{"formula": "LiBiBr4", "case": "sheet", "xc": "LDA+SOC", "effective mass of electrons [mₑ]": 0.47}
{"formula": "VWMo₂Si₈", "sg": "I4̄m2, tetragonal", "xc": "AM05", "formation energy from the elements [eV atom⁻¹]": -0.60}
{"formula": "NbSnS2Se2", "sg": "P2/m", "case": "-2.4% biaxial strain in the (100) plane", "xc": "DFT (PBE)", "computed bandgap [eV]": 0.00}
{"formula": "InGaNSb", "sg": "R3m, rhombohedral", "xc": "PET-OMat-S (machine-learned potential)", "K0 [GPa]": 60}
{"formula": "Pd₃Ni₅Si₈", "sg": "Pm, monoclinic", "case": "(010) in-plane biaxial strain of +1.5%", "xc": "DFT (PBE)", "volume [Å^3/atom]": 13.4}
{"formula": "ScCu₂InO₄", "sg": "C2/m, monoclinic", "xc": "DFT (PBEsol)", "elastic-constant Debye temperature TD [K]": 378.8}
{"formula": "wurtzite SnC", "xc": "DFT (PBEsol)", "harmonic mean of the directional hole effective masses [mₑ]": 0.242}
{"formula": "VRe₃P₄", "sg": "Pmm2, orthorhombic", "xc": "DFT (PBE)", "electronic DOS in a window of about ±0.2 eV centered on the Fermi energy [states/eV per atom]": 0.407}
{"formula": "In6TeSSe4", "case": "sheet, +1.6% uniaxial strain in its plane, at right angles to a shortest lattice vector", "xc": "HSE06@PBE", "remark": "doubtful", "conduction band minimum below the vacuum level [eV]": 4.17}
{"formula": "GaB₂P₃", "sg": "Cmc2₁, orthorhombic", "case": "(100) in-plane biaxial strain of -1.2%", "xc": "DFT (PBE)", "computed bandgap [eV]": 0.26}
{"formula": "diamond (C)", "lab value": "electronic permittivity 5.7 (diamond), refractive index 2.4 (diamond, visible); C (graphite, P63/mmc): size of the birefringence 0.5 (single crystal)", "xc": "DFT (PBE)", "ε∞ (isotropic average)": 5.857, "long-wavelength index of refraction (isotropic average)": 2.420, "extraordinary minus ordinary refractive index": 0.000}
{"formula": "rutile-type NiF₂", "case": "(001) in-plane biaxial strain of +0.8%", "xc": "MACE-MPA-0 (machine-learned potential)", "remark": "without LO-TO splitting", "maximum zone-center phonon frequency (no LO-TO splitting) [1/cm]": 463}
{"formula": "Eu₂CrMnBi₄", "sg": "Imm2, orthorhombic", "xc": "r2SCAN meta-GGA", "total magnetic moment per atom [μB per atom]": 0.05}
{"formula": "HfWCN", "sg": "P4/mmm", "xc": "DFT (PBE)", "minimum optical phonon frequency ω_min at the Γ point (imaginary modes negative) [1/cm]": 83.52}
{"formula": "Li₂ScSbS₄", "sg": "C2/m, monoclinic", "xc": "DFT (PBE)", "volume [Å^3/atom]": 19.4}
{"formula": "Co₃Pd₂Ge₂Si₃", "sg": "Cmmm, orthorhombic", "case": "P = 8 GPa", "xc": "DFT (PBEsol)", "maximum first-shell Ge–neighbour separation r_max [Å]": 2.706, "volume strain εV [%]": -8.756}
{"formula": "Fe₂CuNi₅", "sg": "Pmmm, orthorhombic", "case": "(001) biaxial strain, ε∥ = +1%, ε⊥ = 0", "xc": "EAM (force field)", "energy relative to the unstrained structure [meV/atom]": 2.138, "avg. in-plane stress (+ = tension) [GPa]": 2.954}
{"formula": "pyrite-type PtSb₂", "case": "(001) in-plane biaxial strain of +2%", "xc": "PET-OMat-S (machine-learned potential)", "energy relative to the unstrained structure [meV/atom]": 11.42, "avg. in-plane stress (+ = tension) [GPa]": 3.724}
{"formula": "ordered In₀.₃₇₅Ga₀.₆₂₅P", "sg": "P3m1, trigonal", "xc": "DFT (PBE)", "volumetric mass density [g/cm³]": 4.261, "avg. NN distance rNN [Å]": 2.427, "lattice parameter a [Å]": 4.001, "length of lattice vector c [Å]": 26.45, "average distance from the P site to its 4 nearest neighbors [Å]": 2.461}
{"formula": "Sr₃Co₄Sb₄", "sg": "Fmm2, orthorhombic", "xc": "DFT (PBE)", "highest spin magnetic moment among all atomic sites [Bohr magnetons]": 0.860}
{"formula": "alpha-TiNBr", "sg": "Pmmn", "case": "+1.5% biaxial strain in the (001) plane, other dimensions held", "xc": "HSEsol", "computed smallest direct gap [eV]": 1.398}
{"formula": "ordered Sc₀.₆In₀.₂Al₀.₂N", "sg": "Cm, monoclinic", "xc": "DFT (PBEsol)", "static dielectric constant ε0": 43.5}
{"formula": "CuCd", "sg": "Pm-3m", "case": "+1.5% biaxial strain in the (001) plane", "xc": "optB88-vdW", "remark": "without LO-TO splitting", "maximum zone-center phonon frequency (no LO-TO splitting) [1/cm]": 150}
{"formula": "Pb₂F₂ClBr", "sg": "P4mm, tetragonal", "case": "ε_[100] = -3%, uniaxial", "xc": "DFT (PBE)", "length of lattice vector c [Å]": 7.990, "volumetric mass density [g/cm³]": 6.998, "avg. NN distance rNN [Å]": 2.741, "shortest Pb–neighbor distance in the first coordination shell [Å]": 2.514, "maximum first-shell Pb–neighbour separation r_max [Å]": 2.612, "⟨ε⊥⟩ [%]": 1.567}